Simulation summary

Ta(110) bonded to ZrO2(−111) (baddeleyite type) | r2SCAN+rVV10 (remark: this method failed a lab check: a work of adhesion's change between two substrates) | interfacial cleavage energy: 2.12 J m-2 | min(W_sep, 2γ_metal): 2.12 J m-2 | contact angle: 105 deg
TaTe2(20-1) on a Cu3Al(001) substrate | r2SCAN+rVV10 | work of separation (WoS): 0.82 J m-2 | shortest nearest-neighbor distance across the interface: 2.56 Å | work function difference (film minus the substrate): 0.13 eV
Pm-3m LaPd3(110) on R3m BaTiO3(11-20) | r2SCAN+rVV10 (remark: this method failed a lab check: work of separation) | work of separation (WoS): 1.89 J m-2
hexagonal C(0001) on a cubic GaN(110) substrate | r2SCAN+rVV10 (remark: this method failed a lab check: work of separation) | work of separation (WoS): 0.38 J m-2